formula	space group	case	method	remark	result
cotunnite-type CaH2	-	neutral He_i, supercell of 24 atoms, under calcium-rich conditions	BLYP	doubtful: it includes the strain energy of another functional's geometry	formation energy 1.5 eV
CuO3Ti	P-1	-	PBEsol+U	-	largest spin moment on one atom 0.734 μB
CPbSn2	Pmn21	-	rSCAN	-	density of states within about 0.4 eV of the Fermi level 0.383 states/eV per atom
O7Sb2Te2	C2/m	-	MACE-MPA-0+D3(BJ) (machine-learned potential)	-	volume 16 Å³ per atom